At the r2SCAN+rVV10//PBE0-D3(BJ) level, the gas-phase reaction Ir(hfac)(CO)2 → Ir(CO)2 + hfac (hfac: hexafluoroacetylacetonate) (remark: not checked against measurements; spin-orbit coupling is treated only roughly) shows a heat of reaction, ΔH, at 298 K of 467.3 kJ mol⁻¹.
At the PBE0-D3(BJ) level, the gas-phase reaction ZnH2 + NH3 → ZnH(NH2) + H2 (remark: not checked against measurements) shows a ΔrH(298 K) of -7.3 kJ mol⁻¹ and a ΔS_rxn at 298 K and 1 bar of -2 J/(mol K).
At the CCSD(T)//PBE0-D3(BJ) level, the gas-phase reaction SbH2(NEt2) → SbH + HNEt2 (remark: not checked against measurements) shows a ΔrH(298 K) of 67.5 kJ mol⁻¹.
At the r2SCAN-D4//ωB97X-D3(BJ) level, the gas-phase formation of MoHCl3 and Al(CH3)2Cl from MoCl4 and AlH(CH3)2 via ligand exchange (remark: not checked against measurements) shows a reaction enthalpy ΔHr (298 K) of -62.4 kJ mol⁻¹.